Calculated properties

RhMgSi [Pnma] by DFT (r2SCAN) -> computed E_gap 0.00 eV
LiP2 [P2/m] by DFT (r2SCAN) -> computed E_gap 0.36 eV
Ga4Ni3Na6K2 [P-3m1] by DFT (r2SCAN) -> density 2.44 g cm⁻³, decomposition energy ΔEd (compound minus competing phases) 58 meV/atom, E_coh 2.37 eV atom⁻¹, Fermi-level density of states 0.47 per eV per atom
BiScSb2 [R-3m] by r2SCAN+rVV10 -> density 7.23 g cm⁻³, decomposition energy ΔEd (compound minus competing phases) 145 meV/atom, E_coh 3.52 eV atom⁻¹, Fermi-level density of states 0.02 per eV per atom